Calculations on ordered CdS$_{0.5}$Se$_{0.5}$ (No. 166) with GGA-PBEsol yield a density of 6.679 g/cm3, an avg. NN distance r$_{NN}$ of 2.736 Å, a lattice constant a of 3.891 Å and a mean distance between the cadmium site and the 6 closest atoms of 2.754 Å. With vdW-DF-C09, we obtain for VMoS$_5$ (No. 107) a density of states N(E) averaged over approximately E$_F$ ± 0.2 eV of 0.648 states/eV per atom. Calculations on ordered Sn$_{0.25}$Si$_{0.75}$ (No. 11) with GGA-PBEsol yield a density of 3.676 g/cm3, an avg. NN distance r$_{NN}$ of 2.415 Å, a lattice constant a of 6.643 Å, a cell parameter along the b axis of 3.901 Å, a c-axis length of 7.076 Å and a lattice angle β of the conventional cell of 90.27 degrees. With SevenNet-0 (machine-learned potential), we obtain for LiSrAlF6 (P-31c) an enthalpy of formation of -3.56 eV/atom.